Simulation summary

bare monoclinic HfO2(-111), surface O atom (bonded to 2 Hf, and to Hf of the adsorbate; 0.1 Å above the adsorbate-free surface's top heavy atom) beside intact adsorbed Hf(NMe2)4, coverage 0.76 per nm² by r2SCAN+rVV10 => smallest bond length d(O–Hf) 2.06 Å, d_max(O–Hf) 2.16 Å, r(O_surf–Hf_ads) 2.17 Å